[r2SCAN meta-GGA] h-BN (space group P63/mmc), C on B's site next to Si on B's site, at the measured lattice, charge 0, atom: Si with 3 N at 1.75 to 1.82 Å, part of the defect: ground-state Bader charge of Si = 1.78 e
[r2SCAN on r2SCAN+rVV10 geometries] Si0.5Ge0.5(100)-(2×1), with one Cl on each dimer atom, surface Si atom (bonded to 2 Si and Ge, and to O of the adsorbate; 3.4 Å below the adsorbate-free surface's top heavy atom) beside adsorbed atomic O, coverage 0.82 per nm² (remark: one random arrangement of the alloy; a bond of the surface opens): ground-state Bader charge of Si = 1.01 e, Bader charge on core-ionised Si, counting the hole's positive charge = -0.05 e
[r2SCAN on r2SCAN+rVV10 geometries] bare NiSi(010), in the setting Pnma, whose b is the shortest axis, surface Si atom (bonded to 4 Ni and Si, and to C of the adsorbate; level with the adsorbate-free surface's top heavy atom; one of 2 alike) beside intact adsorbed pyrrole, coverage 0.89 per nm² (remark: the thin slab distorts; the surface is metastable, as it has a lower form): ground-state Bader charge of Si = 0.89 e, Bader charge on core-ionised Si, counting the hole's positive charge = -0.01 e, spread of the Si 2p3/2 initial-state shifts across like atoms (highest minus lowest) = 0.18 eV
[r2SCAN on r2SCAN+rVV10 geometries] clean, distorted cubic TaN(100) surface, Si atom (in SiH2; bonded to 2 H, and to N of the surface) of reacted SiH3Cl (split into SiH2 (on N and Ta), H (on Ta) and Cl (on Ta)), surface concentration Γ = 0.65 nm⁻² (remark: the thin slab distorts; the surface is metastable, as it has a lower form; other products may be lower): ground-state Bader charge of Si = 1.49 e, Bader charge on core-ionised Si, counting the hole's positive charge = 1.13 e, adsorbate's uptake of Bader electrons in response to core ionisation (overstates the charge transfer) = 0.86